We ran HSE06 on r2SCAN geometries on an In atom (neighbours O at 2.03, 2.10, 2.12, 2.15 and 2.21 Å; nearest metal Ga at 2.91 Å; 3.0 Å from the defect) at an O vacancy (charge +1; the missing O was bonded to 3 In and 1 Ga; nearest metals Ga at 2.2 Å, In at 2.3 Å, In at 2.4 Å, In at 2.8 Å and In at 3.0 Å) in low-density amorphous InGaZnO4 (5.53 g/cm³) (remark: a learned potential made the glass; this form is never the stable one in HSE06) and found that its net s spin on the atom (in its PAW sphere) is -0.001 electrons, its net p spin on the atom (in its PAW sphere) is -0.001 electrons and its net d spin on the atom (in its PAW sphere) is 0.000 electrons.